With RPBE on rescaled PBEsol geometries, we obtain for the step along [-12-10] on the (10-10) surface of Co (space group P63/mmc) (unreconstructed, terrace ending in a close pair of planes, one layer high, from the vicinal (40-41) surface with terraces 15.8 Å wide, second lowest-energy edge termination in PBEsol, whose least coordinated atom is Co with 6 neighbours) (remark: the same calculation in r2SCAN+rVV10 missed its lab check) a step formation energy E_step per unit cell along the step of 547 meV and a step line energy of 217.5 meV/Å.